DFT results

When tetragonal ordered Mg0.2Zn0.8O (No. 139) is calculated with DFT-PBEsol, the volume per atom is 9.6 Å³/atom.
When cubic ordered KBr0.25Cl0.75 (No. 221) is calculated with PET-MAD-S 1.6 (machine-learned potential), the volume per atom is 32.4 Å³/atom.
When berndtite (stannic sulfide) (No. 164) is calculated with PET-OMat-S+D3(BJ) (machine-learned potential), the volume per atom is 22.6 Å³/atom.
When orthorhombic Al1 Hf3 N1 (No. 63) is calculated with DFT-PBEsol, the volume per atom is 16.4 Å³/atom.
When monoclinic ordered In0.4Ga0.2Al0.4P (No. 8) is calculated with DFT-PBEsol, the volume per atom is 22.3 Å³/atom.
When Al5P2As3 (R3m) is calculated with DFT-PBEsol, the volume per atom is 21.9 Å³/atom.
When trigonal Al2 As1 In1 P2 (No. 156) is calculated with DFT-PBEsol, the volume per atom is 22.8 Å³/atom.
When hexagonal La1 Sr1 (No. 187) is calculated with DFT-PBE, the volume per atom is 43.5 Å³/atom.